Al(acac)(CH$_{3}$) adsorbed on Al/Ru-terminated RuAl(110) (acac: acetylacetonate) was studied in rev-vdW-DF2, where its d(Al–C) in the adsorbate equals 1.96 Å, its maximum C-C bond length within the adsorbate equals 1.51 Å, its d$_{max}$(Al-O) within the adsorbate equals 1.89 Å, its d$_{max}$(C-O) within the adsorbate equals 1.42 Å and its d(C–H) in the adsorbate equals 1.21 Å. Al(CH3)3 adsorbed on Al/Ni-terminated NiAl(110) precovered with 3.0 Me-amd per nm² (1.64 nm² cell, Me-amd: N,N'-dimethylacetamidinate) was studied in rev-vdW-DF2, where its d(Al–C) in the adsorbate equals 1.97 Å. Within rev-vdW-DF2, Al(CH3)2 adsorbed on Al-terminated Al3Ta(110) precovered with 7.2 Br per nm² (1.4 nm² cell) (remark: the surface itself rearranges; the layer has a lower arrangement that the search missed; may include a further rebuilding of the surface) is found to have a d(Al–C) in the adsorbate of 1.95 Å and a d(C–H) in the adsorbate of 1.10 Å.